First-principles data

| crystal | space group | theory | result |
|---|---|---|---|
| monoclinic Y₂Mo₃Si₄ | #14 | r2SCAN meta-GGA | Y 4d electron count per atom (filled states) 2.3; barycentre of the filled part of the Y 4d band referenced to the Fermi energy -2.95 eV; Mo 4d electron count per atom (filled states) 5.4; barycentre of the filled part of the Mo 4d band referenced to the Fermi energy -2.59 eV; Si 3p electron count per atom (filled states) 2.8; barycentre of the filled part of the Si 3p band referenced to the Fermi energy -3.56 eV |
| tetragonal ScPt₉Al₂ | #123 | r2SCAN meta-GGA | Sc-3d N(EF) per eV per Sc atom 0.14; Pt-5d N(EF) per eV per Pt atom 0.75; Al-3p N(EF) per eV per Al atom 0.061 |
| BaIrSn | C2/m | r2SCAN meta-GGA | shear modulus G 21.9 GPa; Young's modulus 55.4 GPa; lateral contraction ratio ν 0.27; volumetric mass density 8.63 g/cc; modulus of hydrostatic compression 37.7 GPa; universal elastic anisotropy (AU) 1.8 |
| NdPS | Pnma | r2SCAN meta-GGA | mean atomic volume 22.1 Å³ per atom |